| Compound | System | Functional | Remark | Result |
|---|---|---|---|---|
| amorphous oxide of In and Ga in the atomic ratio 2:1 | In atom (neighbours O at 2.12, 2.14, 2.15, 2.20, 2.21 and 2.22 Å; nearest metal Ga at 3.15 Å; 2.69 Å from the defect) at interstitial H (charge +1; as a hydroxyl; nearest metals In at 2.5 Å, In at 2.7 Å, Ga at 2.7 Å, In at 2.7 Å and In at 2.9 Å) | DFT (r2SCAN) | such values missed their lab check, which had only other elements; a learned potential made the glass; the sign means little, as η is near 1 | ¹¹⁵In quadrupole coupling C_Q (eQV_zz/h) -141 MHz; quadrupolar asymmetry 0.99 |
| amorphous oxide of In and Zn in the atomic ratio 5:1 | In atom (bonded to 5 O; 2.90 Å from the defect) at interstitial H (charge -1; as a hydroxyl; nearest metals Zn at 2.5 Å, In at 2.6 Å, In at 2.9 Å, In at 2.9 Å and In at 3.0 Å) | DFT (r2SCAN) | such values missed their lab check, which had only other elements; a learned potential made the glass; it may ionize in a larger cell; metals trap two of the electrons, and in HSE06 such forms are almost never as stable as charge +1 | ¹¹⁵In quadrupole coupling C_Q (eQV_zz/h) 126 MHz; quadrupolar asymmetry 0.80 |
| amorphous oxide of In and Zn in the atomic ratio 1:1 | In atom (bonded to 5 O at 2.05 to 2.44 Å), pristine, quenched model 7 | r2SCAN with semicore states | such values missed their lab check, which had only other elements; a learned potential made the glass | ¹¹⁵In quadrupole coupling C_Q (eQV_zz/h) 207 MHz |
| amorphous oxide of In and Ga in the atomic ratio 3:1 | In atom (bonded to 6 O at 2.10 to 2.36 Å) (the highest in coupling of 3 such), pristine, quenched model 8 | r2SCAN with semicore states | such values missed their lab check, which had only other elements; a learned potential made the glass; the sign means little, as η is near 1 | ¹¹⁵In quadrupole coupling C_Q (eQV_zz/h) 163 MHz |
| amorphous indium gallium zinc oxide with an atomic ratio of In:Ga:Zn = 4:1:1 | In atom (bonded to 6 O at 2.08 to 2.29 Å), pristine, quenched model 5 | r2SCAN with semicore states | such values missed their lab check, which had only other elements; a learned potential made the glass | ¹¹⁵In quadrupole coupling C_Q (eQV_zz/h) -127 MHz |
| amorphous indium gallium zinc oxide with an atomic ratio of In:Ga:Zn = 3:2:1 | In atom (with a share of the trapped electrons; neighbours O at 2.12, 2.12, 2.17 and 2.45 Å; nearest metal In at 2.90 Å; 1.69 Å from the defect) at an O vacancy with one H 2.8 Å away (charge -1; as H on metal; the missing O was bonded to 4 In; the metals nearest to the vacant site are In at 1.7 Å, In at 2.0 Å, In at 2.2 Å, In at 2.4 Å and Ga at 3.4 Å) | DFT (r2SCAN) | such values missed their lab check, which had only other elements; a learned potential made the glass; it may ionize in a larger cell; metals trap two of the electrons, and in HSE06 such forms are almost never as stable as charge +1 | ¹¹⁵In quadrupole coupling C_Q (eQV_zz/h) -139 MHz; quadrupolar asymmetry 0.48 |
| amorphous oxide of In and Ga in the atomic ratio 1:5 | In atom (bonded to 6 O; 2.55 Å from the defect) at interstitial H (charge -1; as a hydroxyl; nearest metals In at 2.5 Å, Ga at 2.6 Å, Ga at 2.6 Å, In at 3.0 Å and Ga at 3.2 Å) | DFT (r2SCAN) | such values missed their lab check, which had only other elements; a learned potential made the glass; metals trap two of the electrons, and in HSE06 such forms are almost never as stable as charge +1 | ¹¹⁵In quadrupole coupling C_Q (eQV_zz/h) 178 MHz; quadrupolar asymmetry 0.84 |
| amorphous In-Ga-Zn oxide (In:Ga:Zn = 2:3:1) | In atom (bonded to 6 O at 2.06 to 2.37 Å), defect-free, quenched sample 3 | r2SCAN with semicore states | such values missed their lab check, which had only other elements; a learned potential made the glass; the sign means little, as η is near 1 | ¹¹⁵In quadrupole coupling C_Q (eQV_zz/h) 213 MHz |